Computed values

| Formula | System | Method | Remark | Result |
|---|---|---|---|---|
| hydrogen interstitial in low-density a-InGaZnO4 with a density of 5.53 g cm⁻³ | site mean | HSE06 hybrid DFT | a learned potential made the glass; not checked against measurements; in r2SCAN it would probably ionise first at some sites | lowest single-hop barrier (charge -1, H moves among the metals) 0.92 eV |
| O vacancy holding two H in amorphous In-Ga oxide (In:Ga = 2:1) | site mean | HSE06 hybrid DFT | a learned potential made the glass; not checked against measurements; only 4 of 8 sites gave a value; in r2SCAN it would probably ionise first at some sites | lowest single-hop barrier (charge 0, from two H on metals to one H on metal and a hydroxyl) 1.31 eV |
| H_i defect in amorphous In-Ga-Zn oxide, cation ratio In:Ga:Zn = 1:1:2 | site mean | HSE06 hybrid DFT | a learned potential made the glass; not checked against measurements; in r2SCAN it would probably ionise first at some sites | lowest single-hop barrier (charge -1, H moves among the metals) 0.80 eV |
| two H at a single O vacancy site in amorphous In Ga Zn oxide with In, Ga and Zn in the atomic ratio 1:1:4 | site mean | HISS | a learned potential made the glass; not checked against measurements | lowest single-hop barrier (charge 0, from two H on metals to one H on metal and a hydroxyl) 1.77 eV; lowest single-hop barrier (charge 0, H moves among the metals) 0.83 eV |
| V_O containing one H in amorphous In_2Ga_1Zn_1O_x | site mean | DD-PBE0 | a learned potential made the glass; not checked against measurements | lowest single-hop barrier (charge +1, from H on metal to a hydroxyl) 1.29 eV; lowest single-hop barrier (charge +1, H moves among the metals) 1.73 eV |
| interstitial hydrogen in amorphous gallium zinc oxide (Ga:Zn = 1:2) | 3 sites averaged, 1 Ga around the site | HSE06 hybrid DFT | a learned potential made the glass; not checked against measurements; in r2SCAN it would probably ionise first at some sites | lowest single-hop barrier (charge -1, H moves among the metals) 1.18 eV |
| interstitial hydrogen in amorphous indium zinc oxide (In:Zn = 1:1) | site mean | HISS | a learned potential made the glass; not checked against measurements; in r2SCAN it would probably ionise first at some sites; a larger cell would probably lower r2SCAN's barrier at some sites | lowest single-hop barrier (charge -1, H moves among the metals) 0.86 eV |
| an O vacancy holding one H in amorphous Ga2O3 | mean over sites | HSE06 (relaxed in HSE06) | a learned potential made the glass; not checked against measurements | lowest single-hop barrier (charge +1, from H on metal to a hydroxyl) 1.38 eV; lowest single-hop barrier (charge +1, H moves among the metals) 1.64 eV |
| interstitial hydrogen in amorphous indium gallium oxide (In:Ga = 1:1) | 4 sites averaged, 1 In around the site | HSE06 hybrid DFT | a learned potential made the glass; not checked against measurements; in r2SCAN it would probably ionise first at some sites | lowest single-hop barrier (charge -1, H moves among the metals) 0.81 eV |
| an O vacancy in amorphous In-Ga-Zn oxide (In:Ga:Zn = 2:1:2) | mean over 5 sites with 2 In + 1 Ga + 1 Zn around the O site | HSE06 hybrid DFT | a learned potential made the glass; not checked against measurements | lowest single-hop barrier (charge +2, the vacancy moves) 0.65 eV |
| molecular H2 trapped interstitially in an amorphous In/Ga/Zn oxide, In:Ga:Zn = 3:1:1 | mean across sites adjacent to voids | HISS | a learned potential made the glass; not checked against measurements | lowest single-hop barrier (charge 0, from H2 to one H on metal and a hydroxyl) 0.68 eV; lowest single-hop barrier (charge 0, H2 moves to another place) 1.06 eV |
| interstitial hydrogen in amorphous indium zinc oxide (In:Zn = 5:1) | site mean | HSE06 (relaxed in HSE06) | a learned potential made the glass; not checked against measurements | lowest single-hop barrier (charge +1, the proton moves to another O) 0.68 eV |
| H_i defect in amorphous In-Ga-Zn oxide, cation ratio In:Ga:Zn = 10:1:1 | site mean | HSE06 (relaxed in HSE06) | a learned potential made the glass; not checked against measurements; in r2SCAN it would probably ionise first at some sites | lowest single-hop barrier (charge -1, H moves among the metals) 0.85 eV |
| interstitial hydrogen in amorphous indium zinc oxide (In:Zn = 1:3) | average of 3 sites, each surrounded by 1 In + 1 Zn | HSE06 hybrid DFT | a learned potential made the glass; not checked against measurements; in r2SCAN it would probably ionise first at some sites; a larger cell would probably lower r2SCAN's barrier at some sites | lowest single-hop barrier (charge -1, H moves among the metals) 0.91 eV |
| an O vacancy in amorphous Ga-Zn oxide (Ga:Zn = 1:1) | mean over sites | DD-PBE0 | a learned potential made the glass; not checked against measurements | lowest single-hop barrier (charge +2, the vacancy moves) 0.80 eV |
| H_i defect in amorphous In-Ga-Zn oxide, cation ratio In:Ga:Zn = 3:1:2 | site mean | r2SCAN meta-GGA | a learned potential made the glass; not checked against measurements; in r2SCAN it would probably ionise first at some sites | lowest single-hop barrier (charge -1, H moves among the metals) 0.83 eV |
| interstitial hydrogen in amorphous gallium zinc oxide (Ga:Zn = 2:1) | mean over 9 sites with 2 Ga around the hydroxyl's O | HSE06 hybrid DFT | a learned potential made the glass; not checked against measurements | lowest single-hop barrier (charge +1, the proton moves to another O) 0.69 eV |
| oxygen vacancy in 4:2:3 amorphous In-Ga-Zn oxide (In:Ga:Zn cation ratio) | site mean | HSE06 hybrid DFT | a learned potential made the glass; not checked against measurements | lowest single-hop barrier (charge +2, the vacancy moves) 0.59 eV |